Calculated properties

crystal & system & theory & remark & result \\
\hline
(110)-oriented NiF$_{2}$ surface & reaction NiI* + F* → Ni vacancy + NiFI(g) at a top Ni atom (originally bonded to 5 F), 1.20 nm² cell & HSE06-D3(BJ)//r²SCAN+rVV10 & not checked against measurements & energy to desorb the etch product 4.86 eV \\
F/a-HfO$_{2}$ at 6.7 F atoms nm⁻² & Cl atom (bonded to 2 Hf of the surface) of reacted SiCl4 (split into Cl3Si (on O) and Cl (on Hf)), coverage 0.84 per nm² & r²SCAN on r²SCAN+rVV10 geometries & one small patch, and a learned potential made the glass; the surface is metastable, as it has a lower form; other products may be lower & ground-state partial charge on Cl from Bader analysis -0.68 e; Bader charge on Cl in the core-hole state, including the charge of the hole 0.06 e; Bader electron gain ΔN of the adsorbate in response to core ionization (overestimates the transferred charge) 0.24 \\
reaction Ru(dmbd)(CO)3* + O* → Ru(CO)3* + CH3C(CH2)C(CH3)CH2O* on Ru(10-15) & dmbd: 2,3-dimethylbutadiene & optB88-vdW//rev-vdW-DF2 & this method puts whole depositions too far uphill & ΔE$_{r}$ (each adsorbed species calculated separately) 0.23 eV \\
an isolated pair of neutral Re and Ir atoms & lowest electronic state found, classical scattering by the repulsive part of the potential, by centre-of-mass energy & scalar-relativistic PBE0 & not checked against measurements & momentum transfer cross-section σ$_{mt}$ at a collision energy of 100 eV 5.16 Å²; momentum transfer cross-section σ$_{mt}$ at a collision energy of 300 eV 3.57 Å²; momentum transfer cross-section σ$_{mt}$ at a collision energy of 1000 eV 2.19 Å²; momentum transfer cross-section σ$_{mt}$ at a collision energy of 3000 eV 1.30 Å² \\